Compound  Symmetry  Method  Bulk modulus [GPa]
Cu₂CdSiSe₄  No. 121  DFT-r2SCAN  67